How well do first-principles methods describe WCl6 (P-3m1)?

Density. Calculations give 3.74 g/cm³ with r²SCAN+rVV10. Experiment gives 3.52 g/cm³.